Q: What does r²SCAN give for Bi1 La12 Si6 (space group Im-3)?
A: The magnetization M is 0.15 μB per atom.

Task: estimate the r²SCAN result for F5 Sr1 Yb1 (space group C2/c).
Answer: magnetization M 0.14 μB per atom

Task: estimate the r²SCAN result for Ag1 Cl2 F2 Rb2 (space group I4/mmm).
Answer: magnetization M 0.14 μB per atom

Task: estimate the r²SCAN+rVV10 result for C₄H₁₀Cl₂N₂NiO₂ (space group P2₁/c).
Answer: magnetization M 0.10 μB per atom